Simulation summary

With r²SCAN, we obtain for tetragonal LiMn$_{2}$HS$_{2}$ (space group I$\bar{4}$m2) a spin polarisation of a current along its best direction of 0.0 %, a largest altermagnetic splitting of 0.00 eV, a mean altermagnetic splitting of 0.000 eV and a lead of the best altermagnetic order over the best other of -0.5 meV per magnetic atom.